Simulation summary

RaAg2SnSe4 (space group I222), (010) surface, 11.3 Å film | HSE06 | surface energy 0.2 J/m^2
Al2O3 (space group P21/c), (010) surface, 18.0 Å film | HSE12s (remark: doubtful: it includes the strain energy of another functional's geometry) | surface energy 1.3 J/m^2 [measured: Al2O3 (phase not stated): mean surface energy = 0.905 J/m² (polycrystal)]
K₂Na₂ThO₄ (potassium sodium thorium oxide) (space group C2/m), (001) surface, 7.1 Å thick film | MACE-MPA-0 (machine-learned potential) | surface energy 0.2 J/m^2
Ru3PtGa4 (space group R-3m), (10-10) surface, 6.1 Å film | r²SCAN+D3(BJ) (remark: doubtful: it includes the strain energy of another functional's geometry) | surface energy 2.5 J/m^2
MgZn₃O₄ (magnesium zinc oxide) (space group P2₁/m), (010) surface, 4.5 Å thick film | LDA (remark: doubtful: it includes the strain energy of another functional's geometry) | surface energy 2.4 J/m^2
MgTi₅ intermetallic (space group P6̄m2), (112̄0) surface, 5.8 Å thick film | EAM (force field) | surface energy 1.3 J/m^2
Mg5IrPd4 (space group P4/mmm), (110) surface, 9.0 Å film | r2SCAN | surface energy 1.4 J/m^2
Nb₅V intermetallic (space group C2/m), (010) surface, 13.6 Å thick film | r2SCAN (remark: doubtful: it includes the strain energy of another functional's geometry) | surface energy 2.1 J/m^2
Zr₂In intermetallic (space group P6₃/mmc), (101̄0) surface, 8.7 Å thick film | HSE06 (remark: doubtful: it includes the strain energy of another functional's geometry) | surface energy 1.9 J/m^2
Cu₂CdGeSTe₃(010) surface (space group Cm), 8.4 Å thick film | PET-MAD-S 1.6 (machine-learned potential) | surface energy 0.5 J/m^2
beta-platinic oxide(001) surface (space group Pnnm), 6.3 Å thick film | r2SCAN | surface energy 2.6 J/m^2
rock salt neptunium monotelluride(110) surface, 6.5 Å thick film | r2SCAN (remark: doubtful: it includes the strain energy of another functional's geometry) | surface energy 0.5 J/m^2